Computed values

Crystal  Symmetry  System  Theory  Result
orthorhombic PdSiS  Pca2<sub>1</sub>, orthorhombic  -  GLLB-SC  theoretical smallest direct gap 1.105 eV
Fe5Co2Ni5  C2/m  +2.25% shear strain between [010] and [001]  MACE-MPA-0 (machine-learned potential)  energy relative to the unstrained cell 2.154 meV/atom; shear stress 2.685 GPa
tetragonal CdBa<sub>4</sub>O<sub>5</sub>  I4/m, tetragonal  -  r2SCAN  formation energy -2.40 eV/atom
Ni2AuTe6  P-31m  -  PET-OMat-S (machine-learned potential)  elastic constant C44 21.30 GPa; Poisson's ratio (Hill average) 0.312; longitudinal speed of sound in a polycrystal 3.257 km/s; transverse speed of sound in a polycrystal 1.702 km/s; elastic Debye temperature 195.9 K